First-principles data

Formula  Symmetry  System  Theory  Remark  Total spin moment per cell [Bohr magnetons]  Largest local magnetic moment (spin contribution) [Bohr magnetons]
ordered Mg0.5Zn0.5O  R3m, no. 160  substitutional lithium on the magnesium site (Li_{Mg}), +0.8% biaxial strain in the (0001) plane (cubic {111}), 25% Li substitution  GGA-PBE  -  0.903  0.218
F8MnNi3  P2/m, no. 10  neutral vacant fluorine site (Va_{F}) (site 4 of 4), periodic cell with 24 atoms  GGA-PBEsol  -  7  4.448
BrClLiNa  R3m, no. 160  substitutional tellurium on the bromine site (Te_{Br}), biaxial ε_∥ = -1.5% on (0001), doping level 1/7  optB86b-vdW  -  1  0.388
Li3AlH6  R-3  Hg substituting for Al (site 2 of 2), 1 in 4  GGA-PBE  doubtful: the moment doesn't fit the electron count, so bands are partly filled on this k-mesh  0.852  0.119